Computed values

- quartz-type BPO₄: a fit to the RPA's screening (on r²SCAN's bands) inverse screening radius 1.49 Å⁻¹
- Sr₂H₃(NH₂) [No. 44]: a fit to the RPA's screening (on r²SCAN's bands) inverse screening radius 1.13 Å⁻¹
- hexagonal Y2O2S [P-3m1]: a fit to the RPA's screening (on r²SCAN's bands) inverse screening radius 1.39 Å⁻¹
- wurtzstannite Cu₂ZnSiSe₄: a fit to the RPA's screening (on r²SCAN's bands) inverse screening radius 1.25 Å⁻¹
- litharge (PbO): a fit to the RPA's screening (on r²SCAN's bands) inverse screening radius 1.26 Å⁻¹
- RbBS₃ [No. 14]: a fit to the RPA's screening (on r²SCAN's bands) inverse screening radius 1.25 Å⁻¹
- AlSeBr [No. 29]: a fit to the RPA's screening (on r²SCAN's bands) inverse screening radius 1.18 Å⁻¹
- BiB2AsO6 [P21]: a fit to the RPA's screening (on r²SCAN's bands) inverse screening radius 1.11 Å⁻¹
- SrAlGeH [No. 156]: a fit to the RPA's screening (on r²SCAN's bands) inverse screening radius 1.19 Å⁻¹
- Ca₂(CN₂)Te [No. 10]: a fit to the RPA's screening (on r²SCAN's bands) inverse screening radius 1.26 Å⁻¹
- CaBe₂N₂ [No. 140]: a fit to the RPA's screening (on r²SCAN's bands) inverse screening radius 1.39 Å⁻¹
- GaGeTe [R-3m]: a fit to the RPA's screening (on r²SCAN's bands) inverse screening radius 1.15 Å⁻¹
- CuPN₂ [No. 122]: a fit to the RPA's screening (on r²SCAN's bands) inverse screening radius 1.50 Å⁻¹
- TlOCl [No. 59]: a fit to the RPA's screening (on r²SCAN's bands) inverse screening radius 1.23 Å⁻¹
- Ba₂ScAlTe₅ [No. 36]: a fit to the RPA's screening (on r²SCAN's bands) inverse screening radius 1.17 Å⁻¹
- Na₂BaHfSi₂O₈ [No. 147]: a fit to the RPA's screening (on r²SCAN's bands) inverse screening radius 1.38 Å⁻¹